DFT results

| crystal | space group | system | method | remark | result |
|---|---|---|---|---|---|
| ferroelectric orthorhombic hafnium oxide | - | N incorporated on the O sublattice (N_O), on the O site with 4 Hf neighbours at a mean 2.18 Å, net spin 0 μB at charge +5 and 1 μB at charge +4, in a metastable form at charge +5 | HSE06 | it has rearranged away from the named sites; one charge is never the lowest (negative U); an unsure charge correction; a lower structure may be missing; such values missed their lab check | Franck–Condon energy E_FC in final charge state +5, from the ground-state geometry of initial charge state +4 1.18 eV; HR factor, q = +5, starting at the q = +4 geometry 36; effective mode energy in charge state +5, one-dimensional +5/+4 configuration coordinate 28 meV; Franck–Condon energy E_FC in final charge state +4, from the ground-state geometry of initial charge state +5 1.44 eV; HR factor, q = +4, starting at the q = +5 geometry 41; effective mode energy in charge state +4, one-dimensional +5/+4 configuration coordinate 31 meV |
| diamond cubic Si | Fd-3m | Al on Si's site next to N on Si's site, net spin 0 μB at charge 0 and 1 μB at charge -1 | r2SCAN | such values missed their lab check | Franck–Condon energy E_FC in final charge state 0, from the ground-state geometry of initial charge state -1 0.61 eV; HR factor, q = 0, starting at the q = -1 geometry 15; effective mode energy in charge state 0, one-dimensional 0/-1 configuration coordinate 41 meV; Franck–Condon energy E_FC in final charge state -1, from the ground-state geometry of initial charge state 0 0.15 eV; HR factor, q = -1, starting at the q = 0 geometry 7.7; effective mode energy in charge state -1, one-dimensional 0/-1 configuration coordinate 19 meV |
| α-gallium nitride | - | As–F complex (As_N–F_N), net spin 0 μB at charge +2 and 1 μB at charge +1, in a metastable form at charge +2 | DD-r²SCAN | one charge is never the lowest (negative U); from an extrapolated curve; such values missed their lab check | Franck–Condon energy E_FC in final charge state +1, from the ground-state geometry of initial charge state +2 1.37 eV |
| HfZrO4 (HZO) | Pc, No. 7 | Zn incorporated on the Hf sublattice (Zn_Hf), net spin 0 μB at charge 0 and 1 μB at charge -1 | HSE06 | one charge is never the lowest (negative U); from an extrapolated curve; such values missed their lab check | Franck–Condon energy E_FC in final charge state 0, from the ground-state geometry of initial charge state -1 2.85 eV; Franck–Condon energy E_FC in final charge state -1, from the ground-state geometry of initial charge state 0 4.34 eV |
| 4H-silicon carbide | - | Be–Ti complex (Be_Si–Ti_Si), on the hexagonal site of Si and the quasi-cubic site of Si, net spin 1 μB at charge -1 and 0 μB at charge -2 | HSE06 | such values missed their lab check | Franck–Condon energy E_FC in final charge state -1, from the ground-state geometry of initial charge state -2 0.39 eV; HR factor, q = -1, starting at the q = -2 geometry 6.6; effective mode energy in charge state -1, one-dimensional -1/-2 configuration coordinate 52 meV; Franck–Condon energy E_FC in final charge state -2, from the ground-state geometry of initial charge state -1 0.71 eV; HR factor, q = -2, starting at the q = -1 geometry 9.2; effective mode energy in charge state -2, one-dimensional -1/-2 configuration coordinate 74 meV |
| β-silicon nitride | - | Al–H complex (Al_Si–H_i), net spin 0 μB at charge 0 and 1 μB at charge -1, in a metastable form at charge -1 | DD-r²SCAN | one charge is never the lowest (negative U); from an extrapolated curve; such values missed their lab check | Franck–Condon energy E_FC in final charge state -1, from the ground-state geometry of initial charge state 0 1.20 eV; HR factor, q = -1, starting at the q = 0 geometry 20 |
| zinc-blende GaAs | F-43m | Se on As's site next to a vacancy of As, net spin 1 μB at charge +1 and 0 μB at charge 0 | HISS | one charge is never the lowest (negative U); from an extrapolated curve; such values missed their lab check | Franck–Condon energy E_FC in final charge state +1, from the ground-state geometry of initial charge state 0 0.65 eV |